Simulation summary

transition state 3 in the aqueous-phase Al–P scission of the AlP model cluster Al(OH)2(H2O)-PH2 by H3PO4, 3 further explicit waters, etchant at 1 mol/L, a path on which the metal first binds the new group; at this point: H transfer | B3LYP-D4/C-PCM | Al-P bond distance (bond to the leaving group): 2.481 angstrom | imaginary frequency magnitude: 1196 cm-1